## ordered HgGeAs₀.₅P₁.₅ (C2), temperature: 300
Boltzmann equation in the hybrid HSE06 results
average lattice thermal conductivity at 300 K from the Boltzmann transport equation (HSE06): 2.53 W/m·K
lattice thermal conductivity along the least conductive direction at 300 K (BTE, HSE06): 2.40 W/m·K
lattice thermal conductivity anisotropy ratio κ_max/κ_min at 300 K (BTE, HSE06): 1.11
phonon ⟨Γ/ω⟩ at 300 K (HSE06, BTE): 1.29 %
off-diagonal fraction κ_OD/κ_L at 300 K from phonon Boltzmann transport at the HSE06 level: 2.06 %

## magnesium aluminate spinel, temperature: 300
Boltzmann equation in the hybrid HSE06 results
average lattice thermal conductivity at 300 K from the Boltzmann transport equation (HSE06): 36.05 W/m·K
lattice thermal conductivity along the least conductive direction at 300 K (BTE, HSE06): 36.05 W/m·K
lattice thermal conductivity anisotropy ratio κ_max/κ_min at 300 K (BTE, HSE06): 1.00
phonon ⟨Γ/ω⟩ at 300 K (HSE06, BTE): 0.79 %
off-diagonal fraction κ_OD/κ_L at 300 K from phonon Boltzmann transport at the HSE06 level: 3.47 %
observed: thermal conductivity = 15.1 W/(m K) (spinel, ceramic)

## Sr2HfO4 (P42/ncm), temperature: 300
Boltzmann equation in the hybrid HSE06 results
average lattice thermal conductivity at 300 K from the Boltzmann transport equation (HSE06): 2.24 W/m·K
lattice thermal conductivity along the least conductive direction at 300 K (BTE, HSE06): 1.37 W/m·K
lattice thermal conductivity anisotropy ratio κ_max/κ_min at 300 K (BTE, HSE06): 1.94
phonon ⟨Γ/ω⟩ at 300 K (HSE06, BTE): 4.96 %
off-diagonal fraction κ_OD/κ_L at 300 K from phonon Boltzmann transport at the HSE06 level: 28.77 %

## LuYO₂(O₂) (Cm), temperature: 300
Boltzmann equation in the hybrid HSE06 results
average lattice thermal conductivity at 300 K from the Boltzmann transport equation (HSE06): 14.60 W/m·K
lattice thermal conductivity along the least conductive direction at 300 K (BTE, HSE06): 11.68 W/m·K
lattice thermal conductivity anisotropy ratio κ_max/κ_min at 300 K (BTE, HSE06): 1.40
phonon ⟨Γ/ω⟩ at 300 K (HSE06, BTE): 1.28 %
off-diagonal fraction κ_OD/κ_L at 300 K from phonon Boltzmann transport at the HSE06 level: 1.11 %

## Cu₄MnSe₄ (I4̄2m), temperature: 300
Boltzmann equation in the hybrid HSE06 results
remark: without scattering by electrons or spins, k-mesh untested; metallic, and in good metals electrons carry most of the heat; the lattice part leaves out scattering by electrons, so may be too high
average lattice thermal conductivity at 300 K from the Boltzmann transport equation (HSE06): 2.20 W/m·K
lattice thermal conductivity along the least conductive direction at 300 K (BTE, HSE06): 1.99 W/m·K
lattice thermal conductivity anisotropy ratio κ_max/κ_min at 300 K (BTE, HSE06): 1.16

## KGdS₄ (P4/nbm), temperature: 300
Boltzmann equation in the hybrid HSE06 results
remark: without scattering by spins
average lattice thermal conductivity at 300 K from the Boltzmann transport equation (HSE06): 3.29 W/m·K
lattice thermal conductivity along the least conductive direction at 300 K (BTE, HSE06): 1.51 W/m·K
lattice thermal conductivity anisotropy ratio κ_max/κ_min at 300 K (BTE, HSE06): 2.77

## calcium tellurite (CaTeO₃) (P2₁), temperature: 300
Boltzmann equation in the hybrid HSE06 results
average lattice thermal conductivity at 300 K from the Boltzmann transport equation (HSE06): 0.945 W/m·K
lattice thermal conductivity along the least conductive direction at 300 K (BTE, HSE06): 0.61 W/m·K
lattice thermal conductivity anisotropy ratio κ_max/κ_min at 300 K (BTE, HSE06): 1.87
phonon ⟨Γ/ω⟩ at 300 K (HSE06, BTE): 7.33 %
off-diagonal fraction κ_OD/κ_L at 300 K from phonon Boltzmann transport at the HSE06 level: 43.02 %

## wadeite-type Rb₂TiSi₃O₉, temperature: 300
Boltzmann equation in the hybrid HSE06 results
average lattice thermal conductivity at 300 K from the Boltzmann transport equation (HSE06): 2.57 W/m·K
lattice thermal conductivity along the least conductive direction at 300 K (BTE, HSE06): 2.23 W/m·K
lattice thermal conductivity anisotropy ratio κ_max/κ_min at 300 K (BTE, HSE06): 1.46
phonon ⟨Γ/ω⟩ at 300 K (HSE06, BTE): 2.40 %
off-diagonal fraction κ_OD/κ_L at 300 K from phonon Boltzmann transport at the HSE06 level: 21.78 %

## orthorhombic calcium hafnate (Pnma), temperature: 300
Boltzmann equation in the hybrid HSE06 results
average lattice thermal conductivity at 300 K from the Boltzmann transport equation (HSE06): 4.78 W/m·K
lattice thermal conductivity along the least conductive direction at 300 K (BTE, HSE06): 4.30 W/m·K
lattice thermal conductivity anisotropy ratio κ_max/κ_min at 300 K (BTE, HSE06): 1.20
phonon ⟨Γ/ω⟩ at 300 K (HSE06, BTE): 2.41 %
off-diagonal fraction κ_OD/κ_L at 300 K from phonon Boltzmann transport at the HSE06 level: 10.39 %

## chalcopyrite silver aluminum sulfide, temperature: 300
Boltzmann equation in the hybrid HSE06+D3 results
average lattice thermal conductivity at 300 K from the Boltzmann transport equation (HSE06): 1.35 W/m·K
lattice thermal conductivity along the least conductive direction at 300 K (BTE, HSE06): 1.21 W/m·K
lattice thermal conductivity anisotropy ratio κ_max/κ_min at 300 K (BTE, HSE06): 1.17
phonon ⟨Γ/ω⟩ at 300 K (HSE06, BTE): 3.64 %
off-diagonal fraction κ_OD/κ_L at 300 K from phonon Boltzmann transport at the HSE06 level: 12.14 %

## chalcopyrite ZnSiAs2 (I-42d), temperature: 300
Boltzmann equation in the hybrid HSE06 results
average lattice thermal conductivity at 300 K from the Boltzmann transport equation (HSE06): 21.04 W/m·K
lattice thermal conductivity along the least conductive direction at 300 K (BTE, HSE06): 20.76 W/m·K
lattice thermal conductivity anisotropy ratio κ_max/κ_min at 300 K (BTE, HSE06): 1.02
phonon ⟨Γ/ω⟩ at 300 K (HSE06, BTE): 0.48 %
off-diagonal fraction κ_OD/κ_L at 300 K from phonon Boltzmann transport at the HSE06 level: 0.75 %
observed: thermal conductivity = 0.14 W/(cm K) (300 K)

## LiNiMnO4 (Imma), temperature: 300
Boltzmann equation in the hybrid HSE06 results
remark: without scattering by spins
average lattice thermal conductivity at 300 K from the Boltzmann transport equation (HSE06): 23.18 W/m·K
lattice thermal conductivity along the least conductive direction at 300 K (BTE, HSE06): 19.14 W/m·K
lattice thermal conductivity anisotropy ratio κ_max/κ_min at 300 K (BTE, HSE06): 1.35

## Cu₃InTe₄ (P4̄m2), temperature: 300
Boltzmann equation in the hybrid HSE06 results
remark: without scattering by electrons; metallic, and in good metals electrons carry most of the heat; the lattice part leaves out scattering by electrons, so may be too high
average lattice thermal conductivity at 300 K from the Boltzmann transport equation (HSE06): 3.45 W/m·K
lattice thermal conductivity along the least conductive direction at 300 K (BTE, HSE06): 2.34 W/m·K
lattice thermal conductivity anisotropy ratio κ_max/κ_min at 300 K (BTE, HSE06): 1.71

## chalcopyrite silver gallium telluride, temperature: 300
Boltzmann equation in the hybrid HSE06 results
average lattice thermal conductivity at 300 K from the Boltzmann transport equation (HSE06): 2.08 W/m·K
lattice thermal conductivity along the least conductive direction at 300 K (BTE, HSE06): 2.07 W/m·K
lattice thermal conductivity anisotropy ratio κ_max/κ_min at 300 K (BTE, HSE06): 1.01
phonon ⟨Γ/ω⟩ at 300 K (HSE06, BTE): 2.58 %
observed: thermal conductivity = 1 W/(m K) (chalcopyrite, 300 K)

## strontium scandate (SrSc₂O₄) (Cmcm), temperature: 300
Boltzmann equation in the hybrid HSE06 results
average lattice thermal conductivity at 300 K from the Boltzmann transport equation (HSE06): 8.29 W/m·K
lattice thermal conductivity along the least conductive direction at 300 K (BTE, HSE06): 6.65 W/m·K
lattice thermal conductivity anisotropy ratio κ_max/κ_min at 300 K (BTE, HSE06): 1.61
phonon ⟨Γ/ω⟩ at 300 K (HSE06, BTE): 2.05 %
off-diagonal fraction κ_OD/κ_L at 300 K from phonon Boltzmann transport at the HSE06 level: 5.42 %

## ZnInGaTe₄ (I4̄), temperature: 300
Boltzmann equation in the hybrid HSE06 results
average lattice thermal conductivity at 300 K from the Boltzmann transport equation (HSE06): 4.24 W/m·K
lattice thermal conductivity along the least conductive direction at 300 K (BTE, HSE06): 4.09 W/m·K
lattice thermal conductivity anisotropy ratio κ_max/κ_min at 300 K (BTE, HSE06): 1.06
phonon ⟨Γ/ω⟩ at 300 K (HSE06, BTE): 0.90 %
off-diagonal fraction κ_OD/κ_L at 300 K from phonon Boltzmann transport at the HSE06 level: 1.00 %

## MgHgTeSe (R3m), temperature: 300
Boltzmann equation in the hybrid HSE06 results
average lattice thermal conductivity at 300 K from the Boltzmann transport equation (HSE06): 2.92 W/m·K
lattice thermal conductivity along the least conductive direction at 300 K (BTE, HSE06): 2.27 W/m·K
lattice thermal conductivity anisotropy ratio κ_max/κ_min at 300 K (BTE, HSE06): 1.43
phonon ⟨Γ/ω⟩ at 300 K (HSE06, BTE): 3.86 %
off-diagonal fraction κ_OD/κ_L at 300 K from phonon Boltzmann transport at the HSE06 level: 2.59 %

## Ag₂MgSiTe₄ (I4̄2m), temperature: 300
Boltzmann equation in the hybrid HSE06 results
average lattice thermal conductivity at 300 K from the Boltzmann transport equation (HSE06): 1.39 W/m·K
lattice thermal conductivity along the least conductive direction at 300 K (BTE, HSE06): 1.18 W/m·K
lattice thermal conductivity anisotropy ratio κ_max/κ_min at 300 K (BTE, HSE06): 1.27
phonon ⟨Γ/ω⟩ at 300 K (HSE06, BTE): 3.22 %
off-diagonal fraction κ_OD/κ_L at 300 K from phonon Boltzmann transport at the HSE06 level: 6.41 %

## Na₂GeTeO₆ (P3̄1c), temperature: 300
Boltzmann equation in the hybrid HSE06 results
average lattice thermal conductivity at 300 K from the Boltzmann transport equation (HSE06): 8.15 W/m·K
lattice thermal conductivity along the least conductive direction at 300 K (BTE, HSE06): 3.02 W/m·K
lattice thermal conductivity anisotropy ratio κ_max/κ_min at 300 K (BTE, HSE06): 3.55
phonon ⟨Γ/ω⟩ at 300 K (HSE06, BTE): 1.53 %
off-diagonal fraction κ_OD/κ_L at 300 K from phonon Boltzmann transport at the HSE06 level: 4.01 %

## Ge₃As₂P (C2/m), temperature: 300
Boltzmann equation in the hybrid HSE06+D3 results
remark: relaxed again to an a axis 9% shorter than its try's
average lattice thermal conductivity at 300 K from the Boltzmann transport equation (HSE06): 15.29 W/m·K
lattice thermal conductivity along the least conductive direction at 300 K (BTE, HSE06): 3.92 W/m·K
lattice thermal conductivity anisotropy ratio κ_max/κ_min at 300 K (BTE, HSE06): 7.25
phonon ⟨Γ/ω⟩ at 300 K (HSE06, BTE): 0.38 %
off-diagonal fraction κ_OD/κ_L at 300 K from phonon Boltzmann transport at the HSE06 level: 0.35 %

## Ca4BiI5 (C2/m), temperature: 300
Boltzmann equation in the hybrid HSE06 results
average lattice thermal conductivity at 300 K from the Boltzmann transport equation (HSE06): 0.80 W/m·K
lattice thermal conductivity along the least conductive direction at 300 K (BTE, HSE06): 0.42 W/m·K
lattice thermal conductivity anisotropy ratio κ_max/κ_min at 300 K (BTE, HSE06): 3.09
phonon ⟨Γ/ω⟩ at 300 K (HSE06, BTE): 4.57 %
off-diagonal fraction κ_OD/κ_L at 300 K from phonon Boltzmann transport at the HSE06 level: 13.61 %

## BaMn₂O(PO₄)₂ (C2), temperature: 300
Boltzmann equation in the hybrid HSE06 results
remark: without scattering by spins
average lattice thermal conductivity at 300 K from the Boltzmann transport equation (HSE06): 2.74 W/m·K
lattice thermal conductivity along the least conductive direction at 300 K (BTE, HSE06): 1.29 W/m·K
lattice thermal conductivity anisotropy ratio κ_max/κ_min at 300 K (BTE, HSE06): 3.30

## trisodium oxybromide (Na₃OBr) (Pm3̄m), temperature: 300
Boltzmann equation in the hybrid HSE06 results
average lattice thermal conductivity at 300 K from the Boltzmann transport equation (HSE06): 1.99 W/m·K
lattice thermal conductivity along the least conductive direction at 300 K (BTE, HSE06): 1.99 W/m·K
lattice thermal conductivity anisotropy ratio κ_max/κ_min at 300 K (BTE, HSE06): 1.00
phonon ⟨Γ/ω⟩ at 300 K (HSE06, BTE): 5.53 %
off-diagonal fraction κ_OD/κ_L at 300 K from phonon Boltzmann transport at the HSE06 level: 11.87 %

## MgTe (F-43m), temperature: 300
Boltzmann equation in the hybrid HSE06 results
average lattice thermal conductivity at 300 K from the Boltzmann transport equation (HSE06): 17.83 W/m·K
lattice thermal conductivity along the least conductive direction at 300 K (BTE, HSE06): 17.83 W/m·K
lattice thermal conductivity anisotropy ratio κ_max/κ_min at 300 K (BTE, HSE06): 1.00
phonon ⟨Γ/ω⟩ at 300 K (HSE06, BTE): 0.80 %
off-diagonal fraction κ_OD/κ_L at 300 K from phonon Boltzmann transport at the HSE06 level: 1.00 %